First-principles data

When P on Si's site next to P on Si's site in diamond cubic Si (space group Fd-3m) is calculated with DFT-HSE06, the total spin moment for q = +2 is 0 μ_B, the total spin moment for q = +1 is 1 μ_B and the total spin moment for q = 0 is 0 μ_B.